15R-silicon carbide, -0.75% equibiaxial strain in (0001) / PET-OMat-S (machine-learned potential) / strain-induced change in total energy 2.182 meV atom⁻¹ / mean in-plane stress σ∥ (positive = tensile) -4.498 GPa
monoclinic AlGa3N2As2 [Cm, #8] / PBEsol / density of electronic states g(E) within roughly 0.2 eV on either side of the Fermi level 0.056 states/eV per atom
orthorhombic PbHfSr2O6 [Pmm2, #25] / HSE06@PBE / calculated bandgap energy 2.32 eV
orthorhombic HfSiO4 (hafnium orthosilicate) [Cmmm, #65], -1.2% equibiaxial strain in (100) / LDA / calculated Eg^dir 1.671 eV